crystal	space group	case	functional	mean density of states in a window of roughly ±0.4 eV centred on EF [states/eV per atom]
Nb3S4	P63/m	-	hybrid DFT (HSE06)	0.319
Sc4GeAsTe2	P2/m	Sb dopant on an As site, 1 in 4	DFT (LDA)	0.366